| compound | symmetry | case | theory | remark | result |
|---|---|---|---|---|---|
| BeAlB₄ | P6/mmm | (0001) face | DFT (r2SCAN) | perhaps lowered by a distortion | γ_surf 1.70 J m⁻² |
| Ca₃ThGe₄ | Pmm2 | - | Meep, on r²SCAN | - | wire grid polarizer contrast ratio at 365 nm 32.5 dB; wire-grid polarizer transmittance at 365 nm 65 % |
| Mn₇IrO₁₆ | Cmmm | - | r²SCAN+U | the magnetic order is undecided | net magnetic moment μ 0.58 μB per atom |
| LiBeN | P6₃/mmc | - | HSE06+D3 | - | computed band gap E_g 4.86 eV |
| Cs₂YReN₄ | P2₁/m | - | DFT (r2SCAN) | - | net magnetic moment μ 0.00 μB per atom |
| kesterite Ag₂ZnSnTe₄ | - | temperature: 300 | Boltzmann equation in r²SCAN | - | average κ_L at 300 K (BTE, r2SCAN) 1.68 W/(m K); minimum over directions of the lattice thermal conductivity κ_l at 300 K from r2SCAN Boltzmann transport 1.65 W/(m K); highest-to-lowest directional ratio of lattice thermal conductivity κ_l at 300 K obtained by solving the BTE with r2SCAN force constants 1.07; ⟨Γ/ω⟩ (phonon BTE, r2SCAN, 300 K) 3.83 %; wave-like tunneling fraction of the lattice thermal conductivity at 300 K from the Boltzmann transport equation with r2SCAN 4.62 % |
| Mg₂NiO₄ | Imma | temperature: 600, bands: hse06, doping: 21 | Boltzmann transport at a constant relaxation time (r²SCAN's bands fitted to HSE06's, with spin-orbit coupling) | - | Seebeck coefficient at 600 K and an electron concentration of 10²¹ cm⁻³ in the constant relaxation time approximation -144 μV K⁻¹; m*_cond (n-type, n = 10²¹ cm⁻³, T = 600 K) 1.31 m₀; n-type Fermi surface complexity factor N_v*K* (10²¹ cm⁻³, 600 K) 3.3; maximum n-type power factor at 600 K (τ = 10 fs) 44.5 μW/(cm K²); best-axis power factor S²σ at optimal electron doping at 600 K for a relaxation time of 10 fs 68.7 μW/(cm K²); ratio of the maximum n-type power factor along the best axis to the worst-axis power factor at the same carrier concentration and 600 K 6.0 |
| Ag2CrF6 | P321 | - | DFT (r2SCAN) | - | net magnetic moment μ 0.22 μB per atom |
| MgZrRhTl | F-43m | - | DFT (r2SCAN) | - | bulk modulus B 122 GPa |
| LiVS2 | R3m | - | DFT (r2SCAN) | - | net magnetic moment μ 0.00 μB per atom |
| Zr₃MnFe₈ | R3m | - | DFT (r2SCAN) | - | ρ 7.48 g/cm3; energy relative to the most stable decomposition products -20 meV per atom; crystal binding energy relative to isolated atoms 4.98 eV atom⁻¹; total DOS at the Fermi energy 0.40 per eV per atom |
| Cs₂CdSnSe₄ | C2/c | - | r²SCAN+rVV10 | - | formation energy -1.03 eV atom⁻¹ |